LaIrPt in Imma by SevenNet-l3i5 (machine-learned potential) => Hill-averaged shear modulus G_H 45.63 GPa, Young's modulus (Voigt–Reuss–Hill average) 124.6 GPa, Hill-averaged Poisson ratio 0.365, v_L (polycrystal) 3.818 km s⁻¹, transverse sound velocity v_t of the polycrystalline aggregate 1.758 km s⁻¹, Debye temperature from elastic wave velocities 218.2 K
In5Al3Sb8 in Cm by MACE-MPA-0 (machine-learned potential) => Hill-averaged shear modulus G_H 19.32 GPa, Young's modulus (Voigt–Reuss–Hill average) 50.56 GPa, Hill-averaged Poisson ratio 0.308, H_V (empirical estimate) 2.918 GPa, v_L (polycrystal) 3.721 km s⁻¹, transverse sound velocity v_t of the polycrystalline aggregate 1.959 km s⁻¹
LiRuF6 in P312 by SevenNet-l3i5+D3(BJ) (machine-learned potential) => Hill-averaged shear modulus G_H 17.73 GPa, Young's modulus (Voigt–Reuss–Hill average) 44.94 GPa, elastic modulus C11 52.54 GPa, elastic modulus C12 19.04 GPa, elastic modulus C13 19.73 GPa, elastic modulus C33 70.24 GPa
Ga5As4P in Imm2 by PET-OMat-S (machine-learned potential) => Hill-averaged shear modulus G_H 39.96 GPa, Young's modulus (Voigt–Reuss–Hill average) 98.83 GPa, Hill-averaged Poisson ratio 0.236, H_V (empirical estimate) 6.035 GPa, v_L (polycrystal) 4.880 km s⁻¹, transverse sound velocity v_t of the polycrystalline aggregate 2.866 km s⁻¹
PtPdGe4 in P4/mmm by PET-OMAD-S (machine-learned potential) => Hill-averaged shear modulus G_H 6.90 GPa, Young's modulus (Voigt–Reuss–Hill average) 20.30 GPa, elastic modulus C11 124.5 GPa, elastic modulus C12 117.0 GPa, elastic modulus C13 108.3 GPa, elastic modulus C33 130.1 GPa
CdZn2S3 in I-4m2 by Stillinger-Weber (force field) => Hill-averaged shear modulus G_H 29.75 GPa, Young's modulus (Voigt–Reuss–Hill average) 78.89 GPa, elastic modulus C11 134.2 GPa, elastic modulus C12 44.37 GPa, elastic modulus C13 54.87 GPa, elastic modulus C33 104.8 GPa
MnFeNiGa in F-43m by MACE-MPA-0 (machine-learned potential) => Hill-averaged shear modulus G_H 67.07 GPa, Young's modulus (Voigt–Reuss–Hill average) 175.7 GPa, elastic modulus C11 184.0 GPa, elastic modulus C12 138.9 GPa, elastic modulus C44 133.5 GPa, Hill-averaged Poisson ratio 0.310
PoTeCl2 in C2/m by LDA => Hill-averaged shear modulus G_H 14.27 GPa, Young's modulus (Voigt–Reuss–Hill average) 36.34 GPa, ω_max(Γ) of the simulation cell 251.7 cm^-1, energy relative to the composition-weighted average of PoCl and TeCl in their C2/m forms 1.026 meV atom⁻¹, Hill-averaged Poisson ratio 0.274